At the LDA (VWN) level, RhGa (space group P213) (+2% (001) biaxial strain) shows a calculated band gap Eg of 0.0 eV.
At the GAM level, ordered In0.8Ga0.2P0.8Sb0.2 (space group Imm2) shows a volume per atom of 27 Å^3/atom.
At the DFT (PBEsol) level, HoPo (space group I4/mmm) (+3% biaxial strain in the (001) plane) (remark: doubtful) shows an average of the two in-plane principal stresses (tension taken as positive) of 2.860 GPa.
At the GFN1-xTB (tight binding) level, zinc-blende Si0.5Ge0.5 (-1% uniaxial strain parallel to [001]) (remark: doubtful: the gap is so narrow that the bands may be inverted) shows a harmonic mean of the directional hole effective masses of 0.273 m_e.
At the OFR2 level, Fe3CoN4 (space group P-43m) (+0.5% (001) biaxial strain) shows a near-Fermi-level density of states (DOS, window half-width ≈ 0.2 eV) of 0.475 states/eV per atom, an E(ε) − E(0) of 0.383 meV atom⁻¹ and an average of the two in-plane principal stresses (tension taken as positive) of 1.447 GPa.
According to r2SCAN+rVV10, HfNbS4 (space group P-3m1) (at the lattice parameters of HfNbSe4) has a calculated band gap Eg of 0.0 eV.
According to optB88-vdW, Mg4Hg2STe5 (space group P3m1) has a volume per atom of 26 Å^3/atom.
At the HSEsol level, VFeGa (space group I4mm) shows a Debye temperature from elastic constants of 487.0 K.